First-principles data

* melt-quenched amorphous InGaZnO4 (quench rate 270 K/ps), Zn atom (bonded to 4 O; 3.67 Å from the defect) at an O vacancy holding one H (charge -1; as H on metal; the missing O was bonded to 1 In, 1 Ga and 1 Zn; nearest metals Zn at 1.5 Å, Ga at 2.0 Å, In at 2.8 Å, In at 3.2 Å and Ga at 3.3 Å): HSE06 on r²SCAN geometries (remark: such values missed their lab check; a learned potential made the glass; it may ionize in a larger cell; metals trap two of the electrons, and in HSE06 such forms are almost never as stable as charge +1; the sign means little, as η is near 1) quadrupole coupling C_Q of ⁶⁷Zn -17.1 MHz